| compound | space group | functional | result |
|---|---|---|---|
| HfMg | P4/nmm | DFT (r2SCAN) | bare conduction-electron plasma energy E$_p$ 3.91 eV; lowest unscreened intraband plasma energy over electric-field directions 2.87 eV; lowest volume plasmon energy E$_p$ 13.80 eV; localised surface plasmon Q factor (−ε$_1$/ε$_2$) for 633 nm light 0.03; solar-weighted absorptance of an optically thick sample 38 %; daylight transmission at 10 nm thickness 16 % |
| C$_4$CaCr$_4$ | I4/m | DFT (r2SCAN) | bare conduction-electron plasma energy E$_p$ 2.19 eV; lowest unscreened intraband plasma energy over electric-field directions 2.05 eV; lowest volume plasmon energy E$_p$ 15.68 eV; solar-weighted absorptance of an optically thick sample 50 %; daylight transmission at 10 nm thickness 30 %; width of the hyperbolic region 0.00 eV |
| Mn$_8$Ru | I4/mmm | DFT (r2SCAN) | bare conduction-electron plasma energy E$_p$ 2.52 eV; lowest unscreened intraband plasma energy over electric-field directions 1.75 eV; lowest volume plasmon energy E$_p$ 12.54 eV; solar-weighted absorptance of an optically thick sample 42 %; daylight transmission at 10 nm thickness 17 %; width of the hyperbolic region 0.00 eV |
| NiZr$_5$ | Cm | DFT (r2SCAN) | bare conduction-electron plasma energy E$_p$ 2.72 eV; lowest unscreened intraband plasma energy over electric-field directions 2.40 eV; lowest volume plasmon energy E$_p$ 16.46 eV; localised surface plasmon Q factor (−ε$_1$/ε$_2$) for 633 nm light 0.17; solar-weighted absorptance of an optically thick sample 37 %; daylight transmission at 10 nm thickness 20 % |
| Ni$_3$RhSb$_4$Sr$_2$ | P$\bar{4}$m2 | DFT (r2SCAN) | bare conduction-electron plasma energy E$_p$ 3.83 eV; lowest unscreened intraband plasma energy over electric-field directions 2.12 eV; lowest volume plasmon energy E$_p$ 14.33 eV; localised surface plasmon Q factor (−ε$_1$/ε$_2$) for 633 nm light 0.25; solar-weighted absorptance of an optically thick sample 44 %; daylight transmission at 10 nm thickness 43 % |
| Ga$_2$MgZn$_2$ | I4/mmm | DFT (r2SCAN) | bare conduction-electron plasma energy E$_p$ 7.45 eV; lowest unscreened intraband plasma energy over electric-field directions 5.60 eV; lowest volume plasmon energy E$_p$ 13.21 eV; localised surface plasmon Q factor (−ε$_1$/ε$_2$) for 633 nm light 0.13; solar-weighted absorptance of an optically thick sample 31 %; daylight transmission at 10 nm thickness 13 % |
| La2MgNi3As4 | P-4m2 | DFT (r2SCAN) | bare conduction-electron plasma energy E$_p$ 2.69 eV; lowest unscreened intraband plasma energy over electric-field directions 2.14 eV; lowest volume plasmon energy E$_p$ 16.01 eV; solar-weighted absorptance of an optically thick sample 51 %; daylight transmission at 10 nm thickness 27 %; width of the hyperbolic region 0.00 eV |
| Ag$_3$Al$_2$La | P6/mmm | DFT (r2SCAN) | bare conduction-electron plasma energy E$_p$ 4.49 eV; lowest unscreened intraband plasma energy over electric-field directions 4.04 eV; lowest volume plasmon energy E$_p$ 10.47 eV; localised surface plasmon Q factor (−ε$_1$/ε$_2$) for 633 nm light 0.35; solar-weighted absorptance of an optically thick sample 39 %; daylight transmission at 10 nm thickness 32 % |